First-principles data

We ran ωB97M-V//r2SCAN+rVV10 on the reaction O-H* + BuCN → O-(BuCN·H)* (BuCN = pentanenitrile) on methylated a-SiO2 (SiOCH model) with 2.8 Si-CH3 and 1.4 OH per nm² (1.45 nm² cell) (remark: r2SCAN+rVV10 missed its lab check on barriers; one patch of a glass that a learned potential made; the slab may have a lower form) and found that its ETS − EIS, with the adsorbed state as initial state (IS) is 2.35 eV and its transition-state energy relative to the separated reactants is 1.40 eV. We ran HSE06-D3(BJ)//r2SCAN+rVV10 on the reaction N-H* + MgCp2 → N-Mg(C5H5)* + CpH (first ligand exchange) on β-Si3N4(0001) surface with 6.0 NH2/nm² and 6.0 NH/nm² (1.50 nm² cell) (remark: r2SCAN+rVV10 missed its lab check on barriers; a higher saddle may lie on the way) and found that its surface reaction barrier from the adsorbed reactant, E_act is 1.45 eV, its transition-state energy relative to the separated reactants is 0.60 eV and its Eb,rev referenced to the adsorbed products is 0.30 eV. We ran RPBE//r2SCAN+rVV10 on the etch step H(g) → H (on the site's own Si), with the surface's Si-Si (the named bond) parted (the first reaction of H• near the Si-Si back bond of (*Si)2SiCl2; once the site has reacted with 1 Cl2) on Si(111) with one Cl bonded to every outermost Si atom (1.15 nm² cell) (remark: r2SCAN+rVV10 missed its lab check on barriers; an adsorbed atom starts beneath the surface; another bond may react more easily; includes the strain of a crowded layer; semilocal DFT tends to lower or remove radicals' barriers; the path was followed in a higher electronic state) and found that its forward activation barrier starting from the adsorbed reactant is 0.30 eV, its transition-state energy relative to the separated reactants is 0.37 eV and its overall barrier (largest rise from any state to a later one) is 0.37 eV. We ran rev-vdW-DF2//r2SCAN+rVV10 on the reaction Ge-H* + aniline → Ge-NHPh* + H2 on Si0.5Ge0.5(100)-(2×1) with the dangling bond of each dimer atom saturated by one H (1.22 nm² cell) (remark: r2SCAN+rVV10 missed its lab check on barriers; from a constrained structure, not a true saddle; one random arrangement of the alloy) and found that its ETS − EIS, with the adsorbed state as initial state (IS) is 1.93 eV and its transition-state energy relative to the separated reactants is 1.54 eV.